Simulation summary

Task: estimate the PBE0-D3(BJ) result for the gas-phase reaction MoCp(allyl)(CO)2 + NH3 → Mo(allyl)(NH2)(CO)2 + CpH (remark: not checked against measurements).
Answer: reaction enthalpy change, ΔH$_{rxn}$ (298 K) 197.1 kJ mol⁻¹ and ΔS$_{rxn}$ at 298 K and 1 bar 42 J/(mol K)

Task: estimate the rev-vdW-DF2//PBE0-D3(BJ) result for the gas-phase reaction Ru(EtCp)2 → Ru(EtCp) + EtCp (remark: not checked against measurements).
Answer: molar enthalpy of reaction at 298 K 569.3 kJ mol⁻¹